Simulation summary

[r2SCAN+SOC] HfZnZr₄ (P4/mmm, no. 123), (110) facet, 6.6 Å film: γ_surf = 1.61 J/m^2
[r2SCAN] PtCu5Zn6 (Immm), (001) surface, 11.5 Å film: γ_surf = 1.47 J/m^2
[r2SCAN] Au₄Ti₃ (I4/mmm, no. 139), (100) facet, 5.0 Å film (remark: doubtful): γ_surf = 1.84 J/m^2
[PBEsol] Hf₂Ni₂Zn₃ (C2/m, no. 12), (001) facet, 11.6 Å film: γ_surf = 1.75 J/m^2